Simulation summary

4H-SiC (P63mc), B on Si's site next to Sc on Si's site, 4H polytype, charge -1, Cs symmetry by PBEsol at r2SCAN's lattice => mean separation of the defect's boron atom from 3 neighbouring carbon atoms 1.711 Å